Simulation summary

Formula, Space group, System, Functional, Remark, Result
Ag6AsPS6, R3, -, SCAN, doubtful: it includes the strain energy of another functional's geometry, ΔE_mix vs. R3c Ag3AsS3 and R3c Ag3PS3 0.793 meV/atom
TiGeO4, P21/c, "(001) surface, 9.8 Å film", HSE06, -, ionization potential (IP) 7.96 eV
In2CTe, R3m, "neutral indium antisite on the tellurium site, under -1% of biaxial strain in the (0001) plane (on the ordered crystal's own axes), 28-atom cell", PBE+D3(BJ), -, theoretical E_gap (HOMO-LUMO) 0.000 eV
CaZn3F8, Pm-3m, -, rSCAN, doubtful: it includes the strain energy of another functional's geometry, ΔE_mix vs. Fm-3m CaF2 and Fm-3m ZnF2 33.43 meV/atom
InBi, F-43m, "(110) surface, 9.5 Å film", PBEsol, -, E_vac − E_CBM 3.95 eV
ZrTiO4(100), Pmn21, 3.9 Å film, SevenNet-0 (machine-learned potential), -, surface energy 0.42 J m-2
CoRu3, Pm-3m, -, WC, doubtful: it includes the strain energy of another functional's geometry, mixing energy relative to Co and Ru in the Fm-3m structure 50.66 meV/atom
GaAlSb2(11-20), P3m1, 6.6 Å film, PBE0@PBE, -, ionization potential (IP) 5.66 eV
InP, -, "(110) film, about 8 Å thick, with Sb for the outermost P", WC, -, theoretical energy gap 0.45 eV
BaGe3, P63/mmc, -, PET-OMAD-S (machine-learned potential), -, formation enthalpy -0.41 eV atom⁻¹
Mg2SnSiN4(100), I-4, 11.8 Å film, HSE06@PBE, -, theoretical smallest direct gap 0.609 eV
Al2TeSe, -, nanosheet, PBEsol, doubtful, E_vac − E_CBM 3.75 eV
Li3Ga2AlS6, C2/m, -, PBE+D3(BJ), doubtful: it includes the strain energy of another functional's geometry, formation enthalpy -1.14 eV atom⁻¹
hexagonal GaN, -, "neutral hydrogen interstitial defect, under +1% of biaxial strain in the (0001) plane, 36-atom cell, N-rich", r2SCAN+D3(BJ), doubtful: it includes the strain energy of another functional's geometry, formation enthalpy 3.30 eV
LiFeP(100), P4/nmm, 9.1 Å film, LDA, doubtful, DOS near EF (about ±0.2 eV) 0.694 states/eV per atom
Sb2Se2Te, -, nanosheet, PBE, -, theoretical energy gap 0.76 eV